{"formula": "InGeTe3", "sg": "P21/m", "xc": "LDA", "formation energy [eV per atom]": -0.10}
{"formula": "Pd₂Ge", "sg": "P31m", "case": "Sb-on-Pd substitution (11-fold site), 1 in 18", "xc": "GGA-PBEsol", "substitution energy [eV]": 1.78}
{"formula": "TiIrSi", "sg": "P31m", "case": "W-on-Ti substitution, 1 in 9", "xc": "HSE", "density of states within about 0.4 eV of the Fermi level [states/eV per atom]": 0.317}
{"formula": "TaIr₅", "sg": "Cmmm", "case": "(100) surface, 7.7 Å film", "xc": "HSE12s", "work function [eV]": 5.17}
{"formula": "Ir₃CuZn₄", "sg": "I4/mmm", "case": "(100) surface, 6.3 Å film", "xc": "r2SCAN+SOC", "remark": "doubtful", "density of states within about 0.2 eV of the Fermi level [states/eV per atom]": 0.517}
{"formula": "Ni₂CuAl", "sg": "R3̄m", "xc": "EAM (force field)", "bulk modulus [GPa]": 76}
{"formula": "W2Ir3Co3", "sg": "P-6m2", "xc": "HSE", "remark": "doubtful: it includes the strain energy of another functional's geometry", "formation energy [eV per atom]": -0.18}
{"formula": "V3Mn2Al2", "sg": "R-3m", "case": "(10-11) surface, 10.6 Å film", "xc": "GGA-PBEsol", "surface energy [J/m²]": 3.22}
{"formula": "MgLaCuGa", "sg": "F-43m", "case": "Ag substituting for Mg, 1 in 8", "xc": "r2SCAN+SOC", "substitution energy [eV]": 0.40}
{"formula": "Pt₆Cu₅As", "sg": "Immm", "case": "(001) surface, 17.6 Å film", "xc": "r²SCAN", "mean distance to the nearest neighbour [Å]": 2.572, "distance between the film's outermost nuclei [Å]": 16.26, "shortest distance between two atoms [Å]": 2.498}
{"formula": "CaAg2GeSi", "sg": "I4mm", "xc": "LDA", "remark": "doubtful: it includes the strain energy of another functional's geometry", "formation energy [eV per atom]": -0.36}
{"formula": "AsSBr", "sg": "P21/m", "case": "sheet, 1 layer", "xc": "LDA", "electron affinity [eV]": 4.88}
{"formula": "GaAl₃Sb₂As₂", "sg": "Amm2", "xc": "LC-ωPBE", "transverse speed of sound in a polycrystal [km/s]": 3.144, "elastic Debye temperature [K]": 356.4}
{"formula": "V₃Mo₂Pd", "sg": "P4/mmm", "case": "neutral Pd-site vacancy, 24-atom cell, from the pure elements", "xc": "r2SCAN+SOC", "formation energy [eV]": 2.28}
{"formula": "Pt₂NiAgAl₆", "sg": "P3m1", "xc": "EAM (force field)", "remark": "without LO-TO splitting", "highest zone-center phonon [cm⁻¹]": 307}
{"formula": "Ti3Ni4", "sg": "R-3", "case": "Hf substituting for Ti, 1 in 12", "xc": "PET-OMat-S (machine-learned potential)", "substitution energy [eV]": -0.15}
{"formula": "Ta₂W₂MoS₁₀", "sg": "Cm", "case": "sheet, 2 layers", "xc": "optB88-vdW", "density of states within about 0.2 eV of the Fermi level [states/eV per atom]": 0.254}
{"formula": "Ba₆NO₃F₂", "sg": "C2/m", "case": "neutral Ba-site vacancy (site 2 of 2), 36-atom cell, from the pure elements", "xc": "r²SCAN", "formation energy [eV]": 0.72}
{"formula": "CaMg₁₁Pd", "sg": "C2/m", "case": "neutral Ca-site vacancy, 52-atom cell, from the pure elements", "xc": "SevenNet-l3i5 (machine-learned potential)", "formation energy [eV]": 1.78}
{"formula": "LaPdCd", "sg": "P31m", "case": "Au-on-Pd substitution (next to 3 Cd and 6 La), 1 in 9", "xc": "r²SCAN", "lattice constant a [Å]": 7.779, "lattice constant c [Å]": 4.131, "mean distance from the doped site to its 9 nearest neighbours [Å]": 3.118, "change in volume per atom [%]": 0.615}
{"formula": "Ba₂SrCl₆", "sg": "P6̄2m", "case": "S-on-Cl substitution (12-fold site), 1 in 36", "xc": "PET-OMat-S (machine-learned potential)", "substitution energy [eV]": 2.88}
{"formula": "FeIr4ZnGa2", "sg": "P4/mmm", "case": "neutral Zn vacancy, 32-atom cell, from the pure elements", "xc": "GGA-PBEsol", "formation energy [eV]": 1.69}
{"formula": "PbCd₃Se₄", "sg": "I4̄2m", "xc": "LDA", "hole mass (harmonic mean over directions) [m_e]": 0.782}
{"formula": "MoReS₂Se₂", "sg": "Pm", "xc": "LDA", "remark": "doubtful: it includes the strain energy of another functional's geometry", "formation energy [eV per atom]": -0.62}
{"formula": "Ag2HgSnS2Te2", "sg": "C2", "xc": "r²SCAN", "lattice constant a [Å]": 13.76, "lattice constant b [Å]": 6.090, "lattice constant c [Å]": 6.089}
{"formula": "Sc4Ru3Rh", "sg": "Fmmm", "xc": "PET-OMat-S (machine-learned potential)", "volume [Å³ per atom]": 16.6}
{"formula": "PdTl₂Br₄Cl₂", "sg": "I4/mmm", "xc": "HSE", "theoretical band gap [eV]": 1.51}
{"formula": "SbTe", "sg": "P-3m1", "case": "P substituting for Sb (site 2 of 3), 1 in 24", "xc": "r2SCAN+rVV10", "substitution energy [eV]": 0.89}
{"formula": "Cs₂SnHgBr₆", "sg": "Fm3̄m", "case": "neutral Sn-site vacancy, 40-atom cell", "xc": "r²SCAN", "mean outward shift of the defect site's first shell of neighbours [Å]": 0.244, "largest shift of a host atom [Å]": 0.244}
{"formula": "In3AlN4", "sg": "R-3m", "case": "(11-20) surface, 6.4 Å film", "xc": "PBEsol+D3", "remark": "doubtful: it includes the strain energy of another functional's geometry", "surface energy [J/m²]": 2.04}
{"formula": "Mn₂Fe", "sg": "C2/c", "xc": "r²SCAN", "theoretical band gap [eV]": 0.00}
{"formula": "ZrNbRu₂", "sg": "P4/mmm", "xc": "rMS-RPBEl", "density of states within about 0.4 eV of the Fermi level [states/eV per atom]": 0.972}